First-principles data

HSE06-D3(BJ)//r2SCAN+rVV10 gives the reaction SiH3CH3(g) → SiH2CH3* + H* (dissociative adsorption) at the two atoms of one dimer (bare Si and bare Si) on adsorbate-free Si₀.₅Ge₀.₅(001)-(2×1) (2.46 nm² cell) (remark: r2SCAN+rVV10 missed its lab check on barriers; one random arrangement of the alloy) an activation barrier (from the adsorbed state) of 0.28 eV, a transition-state energy (relative to the separated reactants) of -0.33 eV, a reverse barrier of 2.00 eV and an overall barrier (largest rise from any state to a later one) of 0.28 eV.